First-principles data

Compound; Symmetry; Case; Method; Remark; Result
FeCu₄S₄; I-42m; at a pressure of 1.5 GPa; DFT-r2SCAN; -; atomic volume 16.4 Å³/atom
CoBiS; Pmn2₁; (010) plane strained biaxially by +1.5%; SevenNet-l3i5 (machine-learned potential); without LO-TO splitting; highest Γ-point phonon frequency 266 1/cm